- InGaZnO4 (amorphous, low density, 5.53 g/cm³), O atom (bonded to 2 In and 1 Ga; 3.37 Å from the defect) at interstitial H (charge +1; as a hydroxyl; nearest metals In at 2.5 Å, Zn at 2.6 Å, In at 2.6 Å, Zn at 2.7 Å and Ga at 2.9 Å): HSE06 on r²SCAN geometries (remark: such values missed their lab check; a learned potential made the glass; includes a lasting rearrangement of the glass; the sign means little, as η is near 1) NQCC C_Q for ¹⁷O 5.25 MHz